Computed values

a neutral Ni atom interacting with a neutral W atom in vacuum (lowest state found, head-on (180° c.m. scattering), c.m. energies) was studied in scalar-relativistic CCSD(T) (remark: not checked against measurements; lacks spin-orbit coupling, which matters here; less sure, as one determinant describes the pair poorly), where its distance of closest approach at 1 eV equals 1.759 Å, its distance of closest approach at 3 eV equals 1.649 Å, its distance of closest approach at 30 eV equals 1.283 Å and its distance of closest approach at 100 eV equals 1.056 Å. GaMe3 adsorbed on a free monolayer of WSe2 (molecularly adsorbed at 0.66 per nm²) was studied in ωB97M-V//r²SCAN+rVV10 (remark: not checked against measurements), where its adsorption energy E_ads (negative = exothermic) equals -0.58 eV.